Calculated properties

At the transition-state theory on optB88-vdW//r²SCAN+rVV10 level, the reaction O-H* + Ti(NMe2)4 → O-Ti(NMe2)3* + HNMe2 (Ti(NMe2)4 = tetrakis(dimethylamido)titanium) at a full inhibitor layer of acetic acid (bound by AcOH + OH* → C2H3O2* + H2O; 3.4 per nm²), less one molecule per cell, on amorphous SiO2 with 4.1 OH per nm² (1.45 nm² cell, gas at 10 Pa) (remark: not checked against measurements; one patch of a glass that a learned potential made; the separated products may be too high; the slab has a lower form; with estimated vibrations) shows an E$_{a}$ for desorption of the gaseous product (Arrhenius, 250 °C) of 0.67 eV and a log10 of the desorption rate constant of the gaseous product in s⁻¹ at 250 °C of 12.2.